{"compound": "InGa3Te2Se2", "space_group": "P3m1", "system": "neutral Ga-on-Te antisite (site 1 of 2), 32-atom cell", "method": "PBE+D3(BJ)", "mean outward shift of the defect site's first shell of neighbours [Å]": 0.027, "largest shift of a host atom [Å]": 0.079}
{"compound": "rhombohedral B6As", "space_group": "R-3m, #166", "system": "V_As⁰ center, 56-atom cell", "method": "DFT-PBEsol", "mean outward shift of the defect site's first shell of neighbours [Å]": 0.008, "largest shift of a host atom [Å]": 0.165}
{"compound": "A15 Mo3Al", "space_group": "Pm-3n", "system": "neutral Mo vacancy, 32-atom cell", "method": "DFT-PBE", "mean outward shift of the defect site's first shell of neighbours [Å]": -0.008, "largest shift of a host atom [Å]": 0.075}
{"compound": "trigonal TaMoS3Se", "space_group": "P3m1, #156", "system": "Mo_Ta⁰ center, 24-atom cell", "method": "rev-vdW-DF2", "mean outward shift of the defect site's first shell of neighbours [Å]": -0.028, "largest shift of a host atom [Å]": 0.030}